First-principles data

r2SCAN+rVV10 run on NaTlCeCl6 [P-31c, trigonal] finished: energy separation ΔE to the next valence band = 0.34 eV
r2SCAN run on Na5ClF4 [C2/m, monoclinic] finished: energy separation ΔE to the next valence band = 1.06 eV
r2SCAN+rVV10 run on Tl2SnCl4F2 [C2/m, monoclinic] finished: energy separation ΔE to the next valence band = 0.11 eV
r2SCAN run on PbBe2(PO4)2 [P2_1/c, monoclinic] finished: energy separation ΔE to the next valence band = 0.00 eV